First-principles data

- PtCuPS$_2$ [Cmc2$_1$]: PET-OMAD-S (machine-learned potential) compression modulus 127 GPa
- Hf2SnSb3 [P-4m2]: N12 wavenumber of the lowest-lying optical phonon at the Brillouin zone centre (negative if imaginary) 70.66 cm-1
- ordered BeZn$_{1.5}$Cd$_{0.5}$SeTe$_2$ [C2]: SCAN (remark: doubtful: it includes the strain energy of another functional's geometry) E$_{form}$ -0.52 eV per atom
- Ca$_3$Ga$_2$As$_4$ (calcium gallium arsenide) [C2/c]: PBEsol E$_{form}$ -0.86 eV per atom
- CsAg$_2$Br$_3$ (cesium silver bromide) [Immm]: PBEsol isotropic aggregate V$_S$ 1.201 km/s, Debye temperature from elastic wave velocities 128.6 K
- Ta-V-Pd-Al compound TaVPd$_2$Al$_2$ [P$\bar{4}$m2]: vdW-DF-C09 (remark: without LO-TO splitting) highest Γ-point phonon frequency 331 cm-1
- Al-Ni compound Al$_3$Ni$_2$ [Cmmm]: HSE06 calculated band gap 0.00 eV
- Sn$_3$Ge$_3$S$_2$Se$_2$Te$_2$ [Cm]: MACE-MPA-0 (machine-learned potential) E$_{form}$ -0.26 eV per atom
- ordered In$_{0.2}$Ga$_{0.4}$Al$_{0.4}$As [I$\bar{4}$m2], +1.5% uniaxial strain parallel to [110]: PBEsol wavenumber of the lowest-lying optical phonon at the Brillouin zone centre (negative if imaginary) 49.34 cm-1
- B$_4$P$_2$AsSb [P$\bar{4}$m2]: PET-OMAD-S (machine-learned potential) (remark: without LO-TO splitting) highest Γ-point phonon frequency 732 cm-1
- Ba$_2$SrO$_3$ (barium strontium oxide) [Immm], +3% uniaxial strain parallel to [010]: r2SCAN wavenumber of the lowest-lying optical phonon at the Brillouin zone centre (negative if imaginary) -65.79 cm-1, mean electronic dielectric constant ε$_∞$ 3.778, long-wavelength index of refraction (isotropic average) 1.944
- CdZn$_2$Se$_3$ (cadmium zinc selenide) [Cc]: HSE06 cell volume per atom 25.0 A^3/atom
- AgTaCl$_6$ (silver tantalum chloride) [R$\bar{3}$]: PET-OMAD-S+D3(BJ) (machine-learned potential) Voigt–Reuss–Hill shear modulus 13.87 GPa, Hill-averaged Young's modulus 35.77 GPa, elastic stiffness coefficient c$_{11}$ 46.42 GPa, elastic stiffness coefficient c$_{12}$ 17.21 GPa, elastic stiffness coefficient c$_{13}$ 18.92 GPa, elastic stiffness coefficient c$_{33}$ 52.49 GPa
- Sn2GeSi [P3m1]: GFN1-xTB (tight binding) cell volume per atom 28.0 A^3/atom
- Pt-Cu-In compound PtCu$_2$In [I$\bar{4}$m2]: AM05 cell volume per atom 14.6 A^3/atom
- Hf2ZrSSe5 [Cm], +2% biaxial strain in the (001) plane, other dimensions held: r2SCAN calculated band gap 1.05 eV
- TiSTe [P$\bar{6}$m2]: HSE06 calculated band gap 0.00 eV
- monoclinic Cu$_2$SiS$_3$, +1.8% [010]/[100] shear strain: r2SCAN wavenumber of the lowest-lying optical phonon at the Brillouin zone centre (negative if imaginary) 69.99 cm-1
- ordered Mg$_{0.6}$Zn$_{0.4}$O [C2/m], biaxially strained by +0.75% in the (010) plane: r2SCAN+D3(BJ) calculated band gap 3.31 eV
- MnCo2Ge [Fm-3m]: HISS (remark: doubtful) wavenumber of the lowest-lying optical phonon at the Brillouin zone centre (negative if imaginary) 170.0 cm-1
- SiGe$_4$C [P3m1]: PBEsol Debye temperature from elastic wave velocities 415.2 K
- Sc-Zr compound ScZr$_4$ [I4/m]: HSEsol (remark: without LO-TO splitting) highest Γ-point phonon frequency 211 cm-1
- EuAgSeF [P4/nmm]: PBEsol wavenumber of the lowest-lying optical phonon at the Brillouin zone centre (negative if imaginary) 48.19 cm-1
- Ag$_2$GeSeTe$_2$ [Cmc2$_1$]: PBEsol compression modulus 50 GPa
- Cs$_2$AgAuTiS$_4$ [C222], pressure: 1.5 GPa: HISS+SOC calculated minimum direct energy gap 3.019 eV
- RbZnSb [P63/mmc]: LDA (remark: doubtful: the gap is so narrow that the bands may be inverted) hole effective mass (harmonic mean over directions) 0.041 m₀
- B2 CoGa [Pm$\bar{3}$m], biaxially strained by +3% in the (111) plane, cell otherwise fixed: HSE06 (remark: without LO-TO splitting) highest Γ-point phonon frequency 234 cm-1
- ordered Ba$_{0.5}$Sr$_{0.25}$Ca$_{0.25}$O [P2/m], +3.6% [100]/[010] shear strain: PBEsol wavenumber of the lowest-lying optical phonon at the Brillouin zone centre (negative if imaginary) 41.10 cm-1, mean electronic dielectric constant ε$_∞$ 4.180, long-wavelength index of refraction (isotropic average) 2.045
- TiRhP (titanium rhodium phosphide) [F$\bar{4}$3m]: PET-OMat-S (machine-learned potential) Voigt–Reuss–Hill shear modulus 53.01 GPa, Hill-averaged Young's modulus 143.9 GPa, elastic stiffness coefficient c$_{11}$ 209.2 GPa, elastic stiffness coefficient c$_{12}$ 148.2 GPa, elastic stiffness coefficient c$_{44}$ 76.73 GPa, Hill-averaged Poisson ratio 0.358
- Sc-Zr-Ru-Cu compound ScZrRuCu [Imm2]: N12 cell volume per atom 16.7 A^3/atom
- Sc-Zn-Ga compound Sc$_3$ZnGa$_2$ [P4/mmm]: PET-OMat-S (machine-learned potential) compression modulus 75 GPa
- ScZr$_2$Si (scandium zirconium silicide) [I$\bar{4}$m2]: vdW-DF density of states within about 0.2 eV of the Fermi energy 0.950 states/eV per atom, mean carrier speed at the Fermi energy 2.680 10⁵ m/s